Computed values

Task: estimate the r2SCAN+rVV10 result for a short-circuited asymmetric capacitor of tetragonal BaTiO3 (001) (P4mm) on SrRuO3(001) with SrO termination, topped by Pt(001) (17 cation planes thick, ending in TiO2, cubic perovskite SrRuO3 and fcc Pt strained to fit the film, abrupt single-domain model, polarized away from the top interface, at the interface that the polarization points toward) (remark: not checked against measurements).
Answer: areal number density of film Ti to electrode Sr contacts 25.4 per nm², minimum distance between Ti in the film and Sr in the electrode 3.41 Å, average Ti(film)–Sr(electrode) bond length 3.41 Å, areal number density of film Ba to electrode Sr contacts 6.4 per nm², minimum distance between Ba in the film and Sr in the electrode 4.00 Å and average Ba(film)–Sr(electrode) bond length 4.00 Å